| Crystal | System | Method | Remark | Lower limit of log10 of the uptake rate on Mo(110) over that on hydroxylated Si3N4 (550 °C) | Upper limit of log10 of the uptake rate on Mo(110) over that on hydroxylated Si3N4 (550 °C) |
|---|---|---|---|---|---|
| bare Mo(110) vs. β-Si3N4(0001), σ(OH) = 6.0 nm⁻², σ(NH) = 6.0 nm⁻² | initial uptake of MoCl5 after the inhibitor pyridine (100 Pa; a layer with a one-molecule gap in each cell wherever it stays), P_prec = 10 Pa | transition-state theory on rev-vdW-DF2//r2SCAN+rVV10 (no better than guessing on published processes) | this method missed its lab check on sticking probabilities; first steps on ideal surfaces, not a film's selectivity; the limits are for a further step that takes 1 s or no time; the slab has a lower form; this approach missed its lab check on selectivity; uptake on Mo(110) may be too high; uptake on hydroxylated Si3N4 may be too high | 2.7 | 5.7 |